Relaxed structures from a DFT study of interstitial Ni at the 30° Shockley partial in Ge (Fd-3m)

They can include metastable forms and reference structures, such as a clean host or a free molecule. Learned potentials proposed many of the starting structures, and made any amorphous part.

The defect in the perfect supercell (Ge576Ni, charge -1), relaxed in r2SCAN:
577
Lattice="20.8635 -19.6703 0 20.8635 19.6703 0 0 0 16.0607" pbc="T T T"
Ge 20.866 -17.211 0.001
Ge 23.182 -16.392 0.001
Ge 16.226 -13.934 0
Ge 23.181 -13.934 0.001
Ge 18.544 -13.114 0.001
Ge 25.497 -13.115 0.001
Ge 11.591 -10.656 0
Ge 18.543 -10.656 0
Ge 25.494 -10.658 0.001
Ge 13.908 -9.835 0.001
Ge 20.861 -9.836 0.001
Ge 27.81 -9.838 0.003
Ge 13.908 -7.377 0
Ge 20.861 -7.378 0
Ge 27.803 -7.381 0.004
Ge 9.274 -6.557 0
Ge 16.225 -6.557 0
Ge 23.178 -6.557 0.001
Ge 30.118 -6.566 0.008
Ge 9.274 -4.099 -0.001
Ge 16.226 -4.099 0
Ge 23.175 -4.099 0.002
Ge 37.108 -4.089 0.007
Ge 4.638 -3.278 0.001
Ge 11.591 -3.278 0
Ge 18.542 -3.279 0.001
Ge 25.49 -3.279 0.004
Ge 32.423 -3.281 0.011
Ge 4.639 -0.82 0
Ge 11.592 -0.82 0
Ge 18.545 -0.821 0
Ge 25.499 -0.82 0
Ge 32.452 -0.821 -0.001
Ge 39.416 -0.817 0.002
Ge 0.005 0.002 0.002
Ge 6.956 0 0.001
Ge 13.909 0 0
Ge 20.862 0 0.001
Ge 27.817 0.001 0.001
Ge 34.772 0 0.002
Ge 6.956 2.458 0
Ge 13.91 2.458 0
Ge 20.863 2.458 0
Ge 27.818 2.459 0
Ge 34.772 2.458 0.001
Ge 9.273 3.278 0.001
Ge 16.228 3.277 0.001
Ge 23.181 3.278 0.001
Ge 30.135 3.28 0.001
Ge 37.09 3.278 0.001
Ge 9.273 5.737 0
Ge 16.228 5.735 0
Ge 23.182 5.736 0
Ge 30.135 5.738 0
Ge 11.591 6.557 0.001
Ge 18.545 6.556 0.001
Ge 25.5 6.557 0.001
Ge 32.453 6.557 0.001
Ge 11.591 9.015 0.001
Ge 18.546 9.014 -0.001
Ge 25.501 9.015 0
Ge 13.911 9.836 0
Ge 20.864 9.835 0
Ge 27.818 9.836 0.001
Ge 13.94 12.296 0.01
Ge 20.872 12.293 0.003
Ge 27.821 12.293 0
Ge 23.188 13.114 0.002
Ge 23.185 15.572 0
Ge 18.56 16.395 0.004
Ge 19.704 -16.392 2.008
Ge 19.703 -13.934 2.008
Ge 26.659 -13.934 2.008
Ge 15.067 -13.113 2.008
Ge 22.021 -13.114 2.009
Ge 15.067 -10.656 2.008
Ge 22.019 -10.656 2.008
Ge 28.975 -10.656 2.007
Ge 10.431 -9.835 2.008
Ge 17.384 -9.835 2.008
Ge 24.336 -9.836 2.009
Ge 10.433 -7.377 2.007
Ge 17.384 -7.377 2.007
Ge 24.334 -7.378 2.01
Ge 31.296 -7.378 2.007
Ge 12.75 -6.557 2.008
Ge 19.701 -6.557 2.008
Ge 26.65 -6.558 2.012
Ge 33.615 -6.556 2.006
Ge 5.799 -4.098 2.007
Ge 12.75 -4.099 2.007
Ge 19.7 -4.099 2.008
Ge 26.653 -4.099 2.01
Ge 33.611 -4.099 2.006
Ge 8.116 -3.278 2.008
Ge 15.066 -3.278 2.008
Ge 22.016 -3.278 2.009
Ge 28.97 -3.279 2.011
Ge 35.931 -3.278 2.007
Ge 1.164 -0.82 2.009
Ge 8.116 -0.82 2.007
Ge 15.068 -0.821 2.007
Ge 22.022 -0.82 2.008
Ge 28.977 -0.82 2.007
Ge 35.933 -0.82 2.008
Ge 3.48 0.001 2.009
Ge 10.433 0 2.008
Ge 17.386 -0.001 2.008
Ge 24.34 0 2.008
Ge 31.295 0.002 2.009
Ge 38.251 0 2.008
Ge 3.479 2.458 2.008
Ge 10.433 2.458 2.007
Ge 17.387 2.457 2.007
Ge 24.34 2.458 2.008
Ge 31.294 2.46 2.008
Ge 38.25 2.458 2.008
Ge 5.796 3.279 2.008
Ge 12.75 3.278 2.008
Ge 19.704 3.278 2.008
Ge 26.658 3.279 2.009
Ge 33.612 3.279 2.009
Ge 12.751 5.736 2.008
Ge 19.705 5.736 2.008
Ge 26.659 5.737 2.008
Ge 33.613 5.737 2.008
Ge 8.113 6.557 2.008
Ge 15.069 6.555 2.008
Ge 22.023 6.556 2.008
Ge 28.976 6.558 2.008
Ge 15.068 9.013 2.008
Ge 22.023 9.014 2.007
Ge 28.977 9.015 2.007
Ge 10.43 9.835 2.009
Ge 17.386 9.835 2.008
Ge 24.341 9.835 2.008
Ge 17.393 12.294 2.01
Ge 24.346 12.293 2.008
Ge 19.71 13.114 2.01
Ge 26.663 13.114 2.009
Ge 19.713 15.573 2.011
Ge 22.029 16.393 2.01
Ge 20.864 -17.212 4.015
Ge 23.182 -16.392 4.016
Ge 16.226 -13.934 4.015
Ge 23.181 -13.934 4.015
Ge 18.543 -13.114 4.016
Ge 25.499 -13.114 4.016
Ge 11.59 -10.655 4.015
Ge 18.543 -10.656 4.015
Ge 25.498 -10.656 4.015
Ge 13.908 -9.835 4.016
Ge 20.859 -9.836 4.016
Ge 27.816 -9.835 4.016
Ge 13.909 -7.377 4.015
Ge 20.858 -7.378 4.015
Ge 27.817 -7.377 4.015
Ge 9.275 -6.557 4.016
Ge 16.226 -6.557 4.016
Ge 23.173 -6.557 4.016
Ge 30.137 -6.557 4.016
Ge 9.274 -4.099 4.015
Ge 16.225 -4.099 4.015
Ge 23.176 -4.099 4.015
Ge 30.137 -4.099 4.016
Ge 37.09 -4.099 4.015
Ge 4.642 -3.278 4.016
Ge 11.591 -3.278 4.016
Ge 18.541 -3.279 4.016
Ge 25.493 -3.278 4.016
Ge 32.455 -3.277 4.016
Ge 4.64 -0.82 4.015
Ge 11.592 -0.82 4.015
Ge 18.545 -0.821 4.015
Ge 25.499 -0.82 4.015
Ge 32.454 -0.819 4.016
Ge 39.411 -0.82 4.015
Ge 0.002 0 4.016
Ge 6.957 0 4.016
Ge 13.909 0 4.016
Ge 20.862 0 4.016
Ge 27.817 0 4.016
Ge 34.772 0.001 4.016
Ge 6.956 2.458 4.015
Ge 13.91 2.458 4.015
Ge 20.863 2.458 4.015
Ge 27.818 2.458 4.015
Ge 34.772 2.459 4.015
Ge 9.274 3.278 4.016
Ge 16.228 3.277 4.016
Ge 23.181 3.278 4.016
Ge 30.135 3.28 4.016
Ge 37.09 3.278 4.016
Ge 9.273 5.736 4.015
Ge 16.228 5.734 4.015
Ge 23.182 5.736 4.015
Ge 30.135 5.738 4.015
Ge 11.591 6.556 4.016
Ge 18.545 6.557 4.016
Ge 25.5 6.557 4.016
Ge 32.453 6.557 4.016
Ge 11.591 9.014 4.015
Ge 18.546 9.015 4.015
Ge 25.5 9.015 4.015
Ge 13.909 9.834 4.016
Ge 20.864 9.835 4.016
Ge 27.818 9.836 4.016
Ge 13.908 12.291 4.015
Ge 20.87 12.293 4.015
Ge 27.821 12.293 4.015
Ge 16.226 13.114 4.016
Ge 23.187 13.114 4.016
Ge 23.19 15.572 4.015
Ge 18.546 16.392 4.016
Ge 19.704 -16.392 6.023
Ge 19.703 -13.934 6.022
Ge 26.659 -13.934 6.022
Ge 15.067 -13.114 6.023
Ge 22.021 -13.114 6.023
Ge 15.067 -10.656 6.023
Ge 22.019 -10.656 6.022
Ge 28.976 -10.656 6.023
Ge 10.431 -9.835 6.023
Ge 17.384 -9.835 6.024
Ge 24.336 -9.836 6.022
Ge 10.433 -7.377 6.023
Ge 17.384 -7.377 6.023
Ge 24.334 -7.378 6.021
Ge 31.296 -7.378 6.023
Ge 12.75 -6.557 6.023
Ge 19.701 -6.557 6.024
Ge 26.65 -6.558 6.02
Ge 33.615 -6.556 6.025
Ge 5.799 -4.098 6.023
Ge 12.75 -4.099 6.023
Ge 19.7 -4.099 6.022
Ge 26.653 -4.1 6.021
Ge 33.611 -4.1 6.025
Ge 8.116 -3.278 6.024
Ge 15.066 -3.278 6.024
Ge 22.017 -3.278 6.022
Ge 28.97 -3.279 6.021
Ge 35.931 -3.278 6.024
Ge 1.164 -0.82 6.021
Ge 8.116 -0.82 6.023
Ge 15.068 -0.82 6.023
Ge 22.022 -0.82 6.023
Ge 28.977 -0.82 6.023
Ge 35.933 -0.82 6.022
Ge 3.48 0.001 6.022
Ge 10.433 0 6.023
Ge 17.386 -0.001 6.023
Ge 24.34 0 6.024
Ge 31.295 0.002 6.023
Ge 38.251 0 6.023
Ge 3.479 2.458 6.022
Ge 10.433 2.458 6.022
Ge 17.387 2.457 6.023
Ge 24.34 2.458 6.023
Ge 31.294 2.46 6.022
Ge 38.25 2.458 6.023
Ge 5.796 3.279 6.023
Ge 12.75 3.278 6.023
Ge 19.704 3.278 6.023
Ge 26.658 3.279 6.023
Ge 33.612 3.279 6.023
Ge 12.751 5.736 6.022
Ge 19.705 5.736 6.022
Ge 26.659 5.737 6.023
Ge 33.613 5.737 6.023
Ge 8.113 6.557 6.023
Ge 15.069 6.555 6.023
Ge 22.023 6.556 6.023
Ge 28.976 6.558 6.023
Ge 15.068 9.013 6.022
Ge 22.023 9.014 6.023
Ge 28.977 9.015 6.023
Ge 10.43 9.834 6.023
Ge 17.386 9.835 6.023
Ge 24.341 9.835 6.023
Ge 17.393 12.293 6.02
Ge 24.347 12.293 6.022
Ge 19.71 13.114 6.021
Ge 26.663 13.114 6.023
Ge 19.713 15.572 6.019
Ge 22.029 16.393 6.021
Ge 20.866 -17.211 8.03
Ge 23.183 -16.392 8.03
Ge 16.226 -13.934 8.03
Ge 23.181 -13.934 8.03
Ge 18.544 -13.114 8.031
Ge 25.497 -13.115 8.03
Ge 11.59 -10.656 8.03
Ge 18.544 -10.656 8.03
Ge 25.494 -10.657 8.029
Ge 13.908 -9.835 8.031
Ge 20.861 -9.836 8.031
Ge 27.81 -9.838 8.029
Ge 13.908 -7.377 8.03
Ge 20.861 -7.378 8.03
Ge 27.803 -7.381 8.027
Ge 9.274 -6.557 8.031
Ge 16.225 -6.557 8.031
Ge 23.178 -6.557 8.031
Ge 30.119 -6.566 8.024
Ge 9.274 -4.099 8.03
Ge 16.226 -4.099 8.03
Ge 23.175 -4.099 8.028
Ge 30.112 -4.109 8.034
Ge 37.109 -4.089 8.023
Ge 4.638 -3.278 8.031
Ge 11.591 -3.278 8.031
Ge 18.542 -3.279 8.031
Ge 25.491 -3.279 8.028
Ge 32.423 -3.282 8.021
Ge 4.639 -0.82 8.03
Ge 11.592 -0.82 8.03
Ge 18.545 -0.821 8.03
Ge 25.499 -0.82 8.03
Ge 32.453 -0.821 8.031
Ge 39.417 -0.817 8.028
Ge 0.006 0.002 8.03
Ge 6.956 0 8.031
Ge 13.909 0 8.031
Ge 20.862 0 8.031
Ge 27.817 0.001 8.031
Ge 34.772 -0.001 8.03
Ge 6.956 2.458 8.03
Ge 13.91 2.458 8.03
Ge 20.863 2.458 8.03
Ge 27.817 2.459 8.03
Ge 34.772 2.458 8.03
Ge 9.273 3.278 8.03
Ge 16.228 3.277 8.031
Ge 23.181 3.278 8.031
Ge 30.135 3.28 8.031
Ge 37.09 3.278 8.031
Ge 9.273 5.737 8.03
Ge 16.228 5.735 8.03
Ge 23.182 5.736 8.03
Ge 30.136 5.737 8.03
Ge 11.591 6.557 8.03
Ge 18.545 6.556 8.031
Ge 25.5 6.557 8.031
Ge 32.453 6.557 8.031
Ge 11.591 9.015 8.03
Ge 18.546 9.014 8.03
Ge 25.501 9.015 8.03
Ge 13.911 9.835 8.031
Ge 20.864 9.835 8.031
Ge 27.818 9.836 8.031
Ge 13.94 12.296 8.02
Ge 20.872 12.293 8.027
Ge 27.821 12.293 8.03
Ge 16.251 13.124 8.034
Ge 23.188 13.114 8.029
Ge 23.185 15.572 8.03
Ge 18.56 16.395 8.027
Ge 19.708 -16.388 10.038
Ge 19.706 -13.931 10.038
Ge 26.655 -13.938 10.038
Ge 15.067 -13.114 10.038
Ge 22.023 -13.113 10.038
Ge 15.067 -10.656 10.038
Ge 22.021 -10.655 10.038
Ge 28.964 -10.664 10.037
Ge 10.431 -9.835 10.039
Ge 17.384 -9.835 10.038
Ge 24.337 -9.836 10.038
Ge 31.278 -9.845 10.032
Ge 10.433 -7.377 10.038
Ge 17.385 -7.377 10.038
Ge 24.337 -7.378 10.039
Ge 31.276 -7.391 10.025
Ge 12.749 -6.557 10.039
Ge 19.702 -6.557 10.038
Ge 26.654 -6.558 10.04
Ge 33.593 -6.588 9.995
Ge 5.798 -4.098 10.038
Ge 12.75 -4.099 10.038
Ge 19.701 -4.099 10.037
Ge 26.643 -4.1 10.036
Ge 33.633 -4.068 9.997
Ge 8.115 -3.278 10.038
Ge 15.067 -3.278 10.039
Ge 22.018 -3.279 10.038
Ge 28.955 -3.277 10.038
Ge 35.95 -3.265 10.025
Ge 1.162 -0.82 10.037
Ge 8.115 -0.82 10.038
Ge 15.069 -0.82 10.038
Ge 22.021 -0.82 10.038
Ge 28.976 -0.82 10.039
Ge 35.948 -0.81 10.032
Ge 3.479 -0.001 10.038
Ge 10.433 0 10.038
Ge 17.386 -0.001 10.039
Ge 24.339 0 10.039
Ge 31.297 0 10.04
Ge 38.262 0.008 10.037
Ge 3.477 2.457 10.038
Ge 10.433 2.458 10.038
Ge 17.387 2.457 10.038
Ge 24.34 2.458 10.038
Ge 31.294 2.459 10.038
Ge 38.255 2.464 10.037
Ge 5.794 3.276 10.038
Ge 12.75 3.279 10.038
Ge 19.704 3.278 10.039
Ge 26.658 3.279 10.039
Ge 33.612 3.278 10.038
Ge 12.751 5.737 10.038
Ge 19.705 5.736 10.038
Ge 26.659 5.737 10.038
Ge 33.613 5.736 10.038
Ge 8.108 6.551 10.038
Ge 15.069 6.556 10.039
Ge 22.023 6.557 10.038
Ge 28.976 6.558 10.038
Ge 15.066 9.015 10.039
Ge 22.024 9.015 10.037
Ge 28.977 9.015 10.038
Ge 17.386 9.834 10.039
Ge 24.341 9.835 10.038
Ge 17.408 12.292 10.037
Ge 24.345 12.293 10.037
Ge 19.72 13.115 10.036
Ge 26.662 13.114 10.038
Ge 19.708 15.573 10.039
Ge 22.025 16.392 10.039
Ge 20.865 -17.212 12.045
Ge 23.182 -16.392 12.046
Ge 16.228 -13.931 12.046
Ge 23.181 -13.934 12.045
Ge 18.546 -13.112 12.046
Ge 25.498 -13.114 12.046
Ge 11.591 -10.656 12.045
Ge 18.544 -10.655 12.046
Ge 25.497 -10.655 12.046
Ge 13.908 -9.835 12.046
Ge 20.861 -9.835 12.046
Ge 27.813 -9.834 12.046
Ge 13.909 -7.377 12.045
Ge 20.861 -7.377 12.046
Ge 27.823 -7.375 12.046
Ge 9.273 -6.557 12.046
Ge 16.226 -6.557 12.046
Ge 23.177 -6.557 12.046
Ge 30.147 -6.552 12.046
Ni 33.608 -5.33 12.046
Ge 9.274 -4.098 12.045
Ge 16.226 -4.099 12.046
Ge 23.175 -4.099 12.046
Ge 30.109 -4.092 12.046
Ge 37.079 -4.103 12.045
Ge 4.639 -3.278 12.046
Ge 11.591 -3.278 12.046
Ge 18.543 -3.279 12.046
Ge 25.49 -3.279 12.046
Ge 32.41 -3.244 12.047
Ge 4.638 -0.821 12.045
Ge 11.592 -0.82 12.045
Ge 18.545 -0.821 12.046
Ge 25.498 -0.821 12.046
Ge 32.479 -0.799 12.046
Ge 39.413 -0.821 12.045
Ge 0.003 0 12.046
Ge 6.955 -0.001 12.046
Ge 13.909 0 12.046
Ge 20.863 0 12.046
Ge 27.816 0.001 12.046
Ge 34.798 0.005 12.046
Ge 6.954 2.457 12.045
Ge 13.91 2.458 12.045
Ge 20.864 2.458 12.046
Ge 27.817 2.459 12.046
Ge 34.776 2.462 12.046
Ge 9.272 3.276 12.046
Ge 16.228 3.277 12.046
Ge 23.181 3.278 12.046
Ge 30.135 3.28 12.046
Ge 37.094 3.282 12.046
Ge 9.269 5.733 12.045
Ge 16.229 5.735 12.046
Ge 23.182 5.736 12.045
Ge 30.136 5.738 12.046
Ge 11.587 6.553 12.046
Ge 18.546 6.556 12.046
Ge 25.499 6.557 12.046
Ge 32.453 6.557 12.046
Ge 11.566 9.01 12.045
Ge 18.547 9.014 12.045
Ge 25.501 9.015 12.045
Ge 13.885 9.815 12.046
Ge 20.865 9.835 12.046
Ge 27.818 9.836 12.046
Ge 13.952 12.26 12.044
Ge 20.873 12.294 12.045
Ge 27.82 12.294 12.045
Ge 16.253 13.107 12.045
Ge 23.188 13.114 12.046
Ge 23.186 15.572 12.045
Ge 18.539 16.39 12.046
Ge 19.708 -16.388 14.054
Ge 19.706 -13.931 14.053
Ge 26.655 -13.938 14.053
Ge 15.067 -13.114 14.054
Ge 22.022 -13.113 14.054
Ge 15.067 -10.656 14.053
Ge 22.021 -10.655 14.053
Ge 28.964 -10.664 14.055
Ge 10.431 -9.835 14.054
Ge 17.384 -9.835 14.054
Ge 24.337 -9.836 14.054
Ge 31.278 -9.845 14.06
Ge 10.433 -7.377 14.053
Ge 17.385 -7.377 14.053
Ge 24.337 -7.378 14.053
Ge 31.276 -7.391 14.066
Ge 12.75 -6.557 14.053
Ge 19.702 -6.557 14.054
Ge 26.654 -6.558 14.052
Ge 33.592 -6.588 14.095
Ge 5.798 -4.098 14.053
Ge 12.75 -4.099 14.053
Ge 19.701 -4.099 14.054
Ge 26.643 -4.1 14.056
Ge 33.633 -4.067 14.095
Ge 8.115 -3.278 14.054
Ge 15.067 -3.278 14.054
Ge 22.018 -3.279 14.055
Ge 28.955 -3.277 14.055
Ge 35.949 -3.265 14.066
Ge 1.162 -0.82 14.053
Ge 8.115 -0.82 14.053
Ge 15.069 -0.82 14.053
Ge 22.021 -0.821 14.053
Ge 28.976 -0.82 14.053
Ge 35.948 -0.81 14.06
Ge 3.479 -0.001 14.054
Ge 10.433 0 14.054
Ge 17.386 -0.001 14.054
Ge 24.339 0 14.054
Ge 31.296 0 14.053
Ge 38.262 0.008 14.055
Ge 3.477 2.457 14.053
Ge 10.433 2.458 14.053
Ge 17.387 2.457 14.053
Ge 24.34 2.458 14.053
Ge 31.293 2.459 14.053
Ge 38.255 2.464 14.054
Ge 5.794 3.276 14.054
Ge 12.75 3.279 14.054
Ge 19.704 3.278 14.054
Ge 26.658 3.279 14.054
Ge 33.612 3.278 14.054
Ge 12.751 5.737 14.053
Ge 19.705 5.736 14.053
Ge 26.659 5.737 14.053
Ge 33.613 5.736 14.053
Ge 8.108 6.551 14.054
Ge 15.069 6.556 14.053
Ge 22.023 6.557 14.054
Ge 28.976 6.558 14.054
Ge 15.066 9.015 14.052
Ge 22.024 9.015 14.053
Ge 28.977 9.015 14.053
Ge 17.386 9.835 14.053
Ge 24.341 9.835 14.054
Ge 17.407 12.292 14.053
Ge 24.345 12.293 14.054
Ge 19.719 13.115 14.056
Ge 26.662 13.114 14.054
Ge 19.708 15.573 14.051
Ge 22.026 16.392 14.053
Ge 30.112 -4.108 16.058
Ge 16.251 13.124 16.058
